compound	space group	method	remark	top optical phonon [cm-1]
Ru2 Si2 Y1	I4/mmm, #139	SevenNet-0 (machine-learned potential)	without LO-TO splitting	366
Co4 Ga1 Mn2 Tl1	R-3m, #166	PET-OMat-S (machine-learned potential)	without LO-TO splitting	255